We ran DFT-r2SCAN on P on Si's site next to a vacancy of C in 4H-SiC (P63mc) (4H polytype, charge +2, C3v symmetry, atom: the defect's P, with 3 C as neighbours) and found that its on-site force constant (stiffest axis, with all other atoms held) is 24.9 eV/Å², its on-site force constant (middle axis, with all other atoms held) is 24.5 eV/Å² and its on-site force constant (softest axis, with all other atoms held) is 14.0 eV/Å².
When the C_O-Y_Hf complex in o-HfO2 (Pca21) (charge -1, at a 4-fold site of O, C1 symmetry, atom: the defect's C, with 1 O, 3 Hf and 1 Y as neighbours) is calculated with DFT-r2SCAN, the on-site force constant (stiffest axis, with all other atoms held) is 29.9 eV/Å², the on-site force constant (middle axis, with all other atoms held) is 14.6 eV/Å² and the on-site force constant (softest axis, with all other atoms held) is 13.2 eV/Å².